DFT results

Ir(PF3)/IrSi(011) (b < a < c setting, Si-terminated) with 10.2 P/nm² preadsorbed (surface cell area 1.57 nm²) was studied in rev-vdW-DF2, where its shortest Ir-P distance (adsorbate Ir, surface P) equals 2.27 Å, its shortest Ir-Si distance (adsorbate Ir, surface Si) equals 2.44 Å, its shortest adsorbate-surface Ir-Ir bond length equals 2.85 Å, its Ir-P bond length of the adsorbed species equals 2.18 Å and its longest F–P bond in the adsorbed species equals 1.59 Å.